[DFT-r2SCAN] V5Se4 (I4/m), at p = 12 GPa: V/N = 14.7 Å³/atom
[DFT-PBEsol] InCuO (P21/m), at 4.5 GPa: V/N = 15.4 Å³/atom
[DFT-PBEsol] GaAl3B2N6 (P3m1), at p = 10 GPa: V/N = 8.7 Å³/atom
[rVV10] C7H3F2P (P21/m): V/N = 12.8 Å³/atom
[BEEF-vdW] Sr2SI2 (R-3m): V/N = 39.9 Å³/atom
[mBEEF] Ta3TiW2Pt2 (I4mm): V/N = 16.0 Å³/atom
[BEEF-vdW] La2Ir5PtCd (Cm), at p = 5 GPa: V/N = 19.4 Å³/atom
[PET-OMAD-S (machine-learned potential)] Ta3Pd2 (I4/mmm), (100) biaxial strain, ε = -1.5%: V/N = 16.3 Å³/atom
[rVV10] CTe2 (Pbcn): V/N = 33.7 Å³/atom
[PET-MAD-S 1.6 (machine-learned potential)] Pd3Si4 (R-3m), +2.4% biaxial strain in the (0001) plane: V/N = 16.1 Å³/atom
[HSEsol] HfMo6P4 (P-6m2): V/N = 14.3 Å³/atom
[DFT-r2SCAN] MgRuAl (Amm2): V/N = 14.9 Å³/atom
[DFT-PBEsol] RuAsSe (P21/c): V/N = 17.3 Å³/atom
[DFT-r2SCAN] Hf4IrNi3 (R-3m): V/N = 16.2 Å³/atom
[DFT-r2SCAN] In4N2PAs (Pmm2), at p = 1.5 GPa: V/N = 20.5 Å³/atom
[SG4] Sc4NiAu2Ga (R-3m): V/N = 18.0 Å³/atom